Simulation summary

With DFT-r2SCAN, we obtain for Sc2LuAlO6 in R3 (remark: doubtful) a mean electron effective mass of 3.64 electron masses. With DFT-r2SCAN, we obtain for rhombohedral CdGa2PbO6 in R-3 (pressure: 3 GPa) a mean electron effective mass of 0.26 electron masses. Calculations on InGaO3 in C2/m (on the lattice of InAlO3) with DFT-PBEsol yield a mean electron effective mass of 0.20 electron masses. Calculations on orthorhombic ordered Hf0.5Ti0.5O2 in Pmmm (-0.75% axial strain in the [010] direction) with DFT-r2SCAN (remark: doubtful) yield a mean electron effective mass of 0.95 electron masses. With RPBE, we obtain for trigonal Zr3Si5C8 in P3m1 (uniaxial strain ∥ [0001]: +2%, transverse dimensions constant) a mean electron effective mass of 0.86 electron masses. Calculations on rhombohedral ordered Ge0.125Si0.875C in R3m with DFT-r2SCAN yield a mean electron effective mass of 0.51 electron masses. In experiments on TiO2 (anatase, I41/amd), the electron mass is 1 m_e (smallest effective mass, slightly oxygen-deficient). With DFT-r2SCAN, we obtain for rutile TiO2 in P4_2/mnm (remark: doubtful) a mean electron effective mass of 0.88 electron masses. With DFT-PBE, we obtain for LiBaB3S6 in Cc (+3% biaxial strain in the (001) plane, other dimensions held) (remark: doubtful) a mean electron effective mass of 1.71 electron masses. Calculations on orthorhombic ZrP2S6 in Fdd2 (biaxial ε_∥ = +2.4%, (100) plane) with DFT-PBE yield a mean electron effective mass of 1.51 electron masses. With DFT-r2SCAN, we obtain for rhombohedral ScInGa2O6 in R3 (biaxial ε_∥ = -0.75%, (0001) plane) a mean electron effective mass of 0.31 electron masses. With rVV10, we obtain for triclinic Sn4Ge4Te9S3 in P1 (-1.5% axial strain in the [100] direction) (remark: doubtful: the gap is so narrow that the bands may be inverted) a mean electron effective mass of 0.26 electron masses. With DFT-PBE, we obtain for rhombohedral Cu2Cd3P10 in R3m (-1% axial strain in the [1-100] direction) (remark: doubtful) a mean electron effective mass of 0.24 electron masses. With DFT-PBE, we obtain for InGa2AlO6 in Cm a mean electron effective mass of 0.25 electron masses. Calculations on beta-MgCl2 (biaxial ε_∥ = +1%, (0001) plane) with r²SCAN+D3(BJ) yield a mean electron effective mass of 0.38 electron masses. Calculations on ZnSiN2 in P3m1 with DFT-PBEsol yield a mean electron effective mass of 0.23 electron masses. Calculations on trigonal ordered Ga0.75Al0.25P in P3m1 with DFT-PBEsol (remark: doubtful) yield a mean electron effective mass of 0.33 electron masses. With DFT-PBEsol, we obtain for tetragonal Pb2HfTiO6 in P4/mmm (remark: doubtful) a mean electron effective mass of 0.73 electron masses. Calculations on trigonal ordered ZnSe0.5Te0.5 in P3m1 (-1.2% axial strain in the [0001] direction) with DFT-PBE yield a mean electron effective mass of 0.08 electron masses. Calculations on Pb2TiSnO6 in Pmm2 with DFT-r2SCAN yield a mean electron effective mass of 0.62 electron masses. Calculations on Ga5AlN6 in P3m1 (-1.5% biaxial strain in the (0001) plane) with PBEsol+D3(BJ) yield a mean electron effective mass of 0.20 electron masses. Calculations on monoclinic ordered Ge1.5Si1.5N4 in C2 (biaxial ε_∥ = +0.8%, (001) plane) with DFT-PBEsol yield a mean electron effective mass of 0.36 electron masses. Calculations on MgSiNSb in P3m1 with TASK yield a mean electron effective mass of 0.44 electron masses. With DFT-PBE, we obtain for monoclinic ordered Zr0.5Ti0.5O2 in Pc (remark: doubtful) a mean electron effective mass of 1.83 electron masses. Calculations on monoclinic CdZnW2O8 in P2 (biaxial ε_∥ = -3%, (010) plane) with DFT-PBEsol yield a mean electron effective mass of 1.42 electron masses. With DFT-PBEsol, we obtain for monoclinic Li2GeS3 in Cc (remark: doubtful) a mean electron effective mass of 1.14 electron masses. With mBJ, we obtain for monoclinic LuAlSi2O7 in C2/c (keeping the LuScSi2O7 lattice) a mean electron effective mass of 0.49 electron masses. Calculations on monoclinic CSiO4 in P2_1 with revPBE yield a mean electron effective mass of 0.59 electron masses. Calculations on trigonal ordered AlSe0.5S0.5 in P3m1 with PBE+D3(BJ) yield a mean electron effective mass of 0.52 electron masses. Calculations on Ba2Bi2O2Se3 in C2/m (+1.5% uniaxial strain along [010]) with DFT-PBEsol yield a mean electron effective mass of 0.32 electron masses. With GLLB-SC, we obtain for tetragonal Cs4TiSnCl12 in P4/mmm a mean electron effective mass of 4.66 electron masses. Calculations on an atomically thin sheet of GeBiSbTe4 (in-plane ε_xx = ε_yy = +0.5%) with GLLB-SC yield a mean electron effective mass of 0.11 electron masses. With DFT (LDA), we obtain for rhombohedral Rb2SBr3I3 in R3m (remark: doubtful) a mean electron effective mass of 0.20 electron masses.